With r²SCAN+rVV10, we obtain for RbInSe2 (space group I4/mcm) a net moment of 0.0 μB per atom.